Simulation summary

At the hybrid DFT (HSE06) level, LiNbO3-type ZnGeO3 (space group R3c) shows an atomic volume of 9 A^3/atom.